Simulation summary

At the HSE06 hybrid DFT level, the (01-12) surface of Br9Cs3Y2 (R-3c, No. 167) (Br-terminated, with Cs beneath, from the bulk band edges) shows an ionization potential of 7.56 eV.